r2SCAN predicts that Sc3PS2 (Immm) has a width of the photon-energy range with hyperbolic dispersion of 0.00 eV and a mean imaginary part of the interband dielectric function from 800 to 2500 nm of 6.4.
r2SCAN gives Ca2LaAg2 (No. 127) a width of the photon-energy range with hyperbolic dispersion of 0.00 eV and a mean imaginary part of the interband dielectric function from 800 to 2500 nm of 36.
r2SCAN gives PrNi2Si2 (No. 139) a width of the photon-energy range with hyperbolic dispersion of 0.00 eV and a mean imaginary part of the interband dielectric function from 800 to 2500 nm of 24.
r2SCAN predicts that Zr3Mo (No. 123) has a width of the photon-energy range with hyperbolic dispersion of 0.00 eV and a mean imaginary part of the interband dielectric function from 800 to 2500 nm of 43.